| compound | symmetry | method | remark | result |
|---|---|---|---|---|
| ZnIn6SnN8 | P3m1 | HSEsol | - | calculated E_g 0.4 eV |
| orthorhombic V₂LuBaO₆ | Cmmm | PBE+U | - | lattice parameter along the a axis 7.521 angstrom; unit cell dimension b 8.206 angstrom; c-axis lattice parameter 7.792 angstrom |
| tetragonal Zr₂CaBaO₆ | P4/mmm | WC | doubtful: it includes the strain energy of another functional's geometry | ΔE_f -3.4 eV atom⁻¹ |
| NbAg7 | Im-3m | PET-MAD-S 1.6 (machine-learned potential) | - | softest optical mode frequency at q = 0 (negative if unstable) -49.41 cm⁻¹ |